DFT results

Q: What does r2SCAN meta-GGA give for a Cd-on-Ga substitution in GaMg$_2$Ca$_3$ (space group C2/m, #12) (1 in every 6 substituted)?
A: The ΔE$_{sub}$ is 0.21 eV.

Q: What does WC give for Ba substituting for Cs (site 1 of 2) in Cs3RhF6 (space group R-3) (1 in 9) (remark: doubtful: it includes the strain energy of another functional's geometry)?
A: The ΔE$_{sub}$ is -1.17 eV.

Task: estimate the PET-OMAD-S (machine-learned potential) result for Sc$_2$TeSe (space group R-3m, #166) (remark: without LO-TO splitting).
Answer: highest-frequency Γ mode without LO–TO splitting 261 cm-1

Q: What does SevenNet-l3i5 (machine-learned potential) give for CsAg2Cl3 (space group Cmcm)?
A: The elastic-constant Debye temperature T$_D$ is 108.5 K.